Calculated properties

Q: What does a collision-limit estimate on ωB97M-V//PBE0-D3(BJ) give for the gas-phase reaction ZrCpBr3 → ZrCpBr2 + Br (remark: not checked against measurements)?
A: The log10 of an upper bound on the high-pressure rate constant in s⁻¹ at 200 °C is -24.8, the log10 of an upper bound on the high-pressure rate constant in s⁻¹ at 300 °C is -17.5 and the log10 of an upper bound on the high-pressure rate constant in s⁻¹ at 400 °C is -12.4.

Task: estimate the RPBE//rev-vdW-DF2 result for the SiH₃N(CH₃)₂* → SiH₂N(CH₃)₂* + H* step on Si-terminated CoSi₂(111) at a N(CH₃)₂ precoverage of 3.6 nm⁻² (1.12 nm² of surface per periodic cell).
Answer: TS energy vs. gas-phase reactant 1.55 eV

Task: estimate the r2SCAN+rVV10 result for an Al atom (in C4H10AlO; bonded to O and C, and to 2 O of the surface) of the adsorbed product of the step O-H* + AlMe2(OiPr) → O-AlMe(OiPr)* + CH4 on amorphous HfO₂ bearing 6.7 OH groups per square nanometer (adsorbate coverage of 0.84 per nm²) (remark: one small patch, and a learned potential made the glass; the product may have lower forms).
Answer: r(Al-O) 1.82 Å, r(Al-C) 1.95 Å, closest Al–O contact distance to the surface 1.73 Å, max. Al-O bond length (adsorbate-substrate) 1.84 Å and perpendicular height above the outermost heavy atom of the adsorbate-free substrate -0.3 Å

Q: What does binary-encounter-Bethe (BEB) theory on G0W0 levels//ωB97X-D3(BJ) give for gaseous GaMe2(tBu) (name: (tert-butyl)dimethylgallium) (remark: not checked against measurements)?
A: The electron-impact TICS at 70 eV is 21.9 Å², the electron-impact TICS at 100 eV is 21.2 Å², the electron-impact TICS at 200 eV is 16.8 Å², the electron-impact TICS at 500 eV is 10.0 Å² and the electron-impact TICS at 1000 eV is 6.16 Å².

Q: What does r2SCAN + harmonic transition-state theory give for Arᵢ migration in tungsten monocarbide (WC) (P6̄m2) (Ar sits on an C site and kicks that C out at equilibrium, in the fastest direction, diffusion close to isotropic) (remark: not checked against measurements; the small cell strains the interstitial, raising its energy; the small cell strains the saddle, raising its energy; most of the impurity would be trapped at vacancies, so a measured diffusivity would be lower)?
A: The log10 of the diffusion coefficient in m²/s at 100 °C is -46.9, the log10 of the diffusion coefficient in m²/s at 400 °C is -29.1, the log10 of the diffusion coefficient in m²/s at 800 °C is -20.8, the activation energy for diffusion from the Arrhenius slope at 400 °C is 2.96 eV and the common logarithm of the diffusion frequency factor D₀ in m²/s at 400 °C is -6.9.

Q: What does r2SCAN ΔSCF on r2SCAN+rVV10 geometries give for a C atom (in C10H15Sr; bonded to 3 H and C; one of 5 alike) of reacted Sr(C5Me5)2 (split into C10H15Sr (on O) and C10H16 (with H from the slab, with no bond to the surface)) on α-cristobalite SiO₂(101) surface with 4.9 single silanol groups per nm² (adsorbate coverage of 0.61 per nm²) (remark: its lab check passed, but had no case like this; other products may be lower)?
A: The C 1s BE (vs. E_vac of the adsorbate-free surface, one-point calibration to experiment) is 289.71 eV.

Task: estimate the HISS result for a magnesium atom occupying a tin lattice site (Mg_Sn) in rutile tin(IV) oxide (P4₂/mnm) (overall spin moment 3 μB when the defect charge is +1, 2 μB when it is 0) (remark: the same atoms are lower as another defect; the spin is unsure; from an extrapolated curve; such barriers missed their lab check, and real ones can be far lower).
Answer: classical electron-capture energy barrier from the crossing of the configuration-coordinate curves, initial charge +1 0.48 eV

Task: estimate the rev-vdW-DF2 result for CH₃CHCH₂* on Si-terminated PtSi(011) (b < a < c) at a preadsorbed Si coverage of 15.8 nm⁻² (1.58 nm² of surface per periodic cell) (remark: the surface itself rearranges; the search may have missed a lower arrangement of the layer).
Answer: minimum adsorbate–surface C–Si distance 1.91 Å, longest C-H bond length in the adsorbate 1.11 Å and longest carbon-carbon bond length in the adsorbate 1.54 Å

Q: What does HSE06 give for Cl on O's site next to Mg on Zr's site in monoclinic ZrO2 (P21/c) (in its lowest form at each charge) (remark: not checked against measurements)?
A: The relaxation volume at charge -2, Fermi level at the top of the valence band is 8.9 Å^3 and the relaxation volume at charge -2, Fermi level at the bottom of the conduction band is 10.0 Å^3.

Q: What does harmonic transition-state theory on optB88-vdW//rev-vdW-DF2 give for loss of a C atom from CH₃C* to the Al-terminated NiAl(100) surface, leaving CH₃* + C* (remark: the same calculation in rev-vdW-DF2 missed its lab check on barriers)?
A: The log10(kf/s⁻¹) at 200 °C is -2.3, the log10(kf/s⁻¹) at 300 °C is 0.4, the log10(kf/s⁻¹) at 400 °C is 2.2 and the log10 of the reverse rate coefficient in s⁻¹ per surface site at 300 °C, for unit coverages of the reacting species is -6.0.

Q: What does ωB97M-V/SMD//B3LYP-D4 give for the aqueous cleavage of the Ge-Ge bond of Ge(OH)3-GeH3 (a cluster model of germanium) by HF with H3O⁺ (3 further explicit waters, etchant at 1 mol/L, its parts already together, associative path) (remark: this method missed its lab check)?
A: The relative electronic energy of the pre-reactive complex (separated reactants set to zero) is -55.9 kJ mol⁻¹, the ΔEel(separated reactants → TS1, Ge–F formation + 2 H transfers) is -28.7 kJ mol⁻¹, the electronic energy of the first intermediate (adduct) relative to the separated reactants is -68.0 kJ mol⁻¹, the Eel(TS2) − Eel(separated reactants) for Ge-Ge cleavage and 2 H transfers is 99.1 kJ mol⁻¹, the electronic energy of the second intermediate (bond cleaved, new group on the central atom) relative to the separated reactants is 93.5 kJ mol⁻¹ and the electronic energy ΔE of the third TS (transfer of H) measured from the isolated reactants is 102.3 kJ mol⁻¹.

Q: What does r2SCAN molecular dynamics give for one impact of a neutral 25 eV Ar atom on Si(111), with one H on each top Si atom (incident along the normal, on a line that passes 1.72 Å from H 1.5 Å above the top and 1.72 Å from Si at the top, slab at 0 K, depths below the host's highest atom, negative above it) (remark: one trajectory, not a mean)?
A: The projectile nearest-neighbour distance after 39.7 fs is 2.14 Å, the projectile nearest-neighbour distance after 47.6 fs is 2.27 Å, the projectile nearest-neighbour distance after 75.4 fs is 1.75 Å, the projectile nearest-neighbour distance after 205.8 fs is 2.31 Å, the projectile nearest-neighbour distance after 369.1 fs is 2.39 Å and the projectile nearest-neighbour distance after 532.1 fs is 2.63 Å.